First-principles data

compound & method & mean linear thermal expansion at 300 K by r2SCAN [10⁻⁶/K] & mean linear thermal expansion from 300 to 1000 K by r2SCAN [10⁻⁶/K] & mean Grüneisen parameter at 300 K by r2SCAN \\
\hline
rock-salt SnAs & r²SCAN+rVV10, quasi-harmonic to first order & 17.0 & 17.4 & 2.17 \\